DFT results

Task: estimate the HSE06 hybrid DFT result for a Ba1 Ca1 Te4(100) slab (P4/nbm) (10.3 Å thick film).
Answer: electron affinity 3.38 eV

Q: What does r2SCAN+D3(BJ) give for a Li1 Nb1 O2(11-20) slab (R3m) (5.8 Å thick film)?
A: The electron affinity is 2.75 eV.

Task: estimate the DFT-LDA result for a Ba2 H3 I1(11-20) slab (P-3m1) (8.9 Å thick film).
Answer: electron affinity 1.28 eV

Q: What does r2SCAN+D3(BJ) give for the (100) surface of CdZn4S5 (Imm2) (5.8 Å film)?
A: The electron affinity is 3.48 eV.

Task: estimate the GGA-PBEsol result for a Cd1 Hg1 Te5 Zn3(11-20) slab (R3m) (6.6 Å thick film).
Answer: electron affinity 3.75 eV

Q: What does GGA-PBEsol give for a Li6 S2 Se1(101) slab (I4/mmm) (11.9 Å thick film)?
A: The electron affinity is 1.73 eV.

Task: estimate the TASK result for a Pb3 Se4 Sn1(010) slab (C2/m) (10.7 Å thick film).
Answer: electron affinity 3.53 eV

Task: estimate the rev-vdW-DF2 result for a C1 Ge3 Si4(11-20) slab (P3m1) (3.7 Å thick film).
Answer: electron affinity 4.55 eV

Q: What does HSE06@PBE give for an Al1 Ga1 N2(11-20) slab (P3m1) (7.9 Å thick film)?
A: The electron affinity is 3.14 eV.

Task: estimate the HSE06 hybrid DFT result for an Al1 As3 B1 Ga1(010) slab (Cm) (7.5 Å thick film).
Answer: electron affinity 4.25 eV

Task: estimate the r2SCAN meta-GGA result for a Se1 Zn1(010) slab (Pmmn) (18.4 Å thick film).
Answer: electron affinity 3.78 eV
When Se1 Zn1 (F-43m) is measured, the electron affinity is 4.1 eV.

Q: What does DFT-LDA give for a 2D form of dehydroxylated pyrophyllite (Al<sub>2</sub>Si<sub>4</sub>O<sub>11</sub>) (2L)?
A: The electron affinity is 2.90 eV.